Simulation summary

| Crystal | System | Functional | Remark | Bader charge of Rh (ground state) [e] | Bader charge of Rh (with the core hole, counting its charge) [e] |
|---|---|---|---|---|---|
| bare Rh(111) | surface Rh atom (bonded to 9 Rh, and to C and Si of the adsorbate; 0.3 Å above the adsorbate-free surface's top heavy atom) beside reacted SiMe3Cl (split into C2H6Si (on Rh), CH3 (on Rh) and Cl (on Rh)), coverage 1.01 per nm² | r2SCAN on r2SCAN+rVV10 geometries | other products may be lower | -0.22 | -0.29 |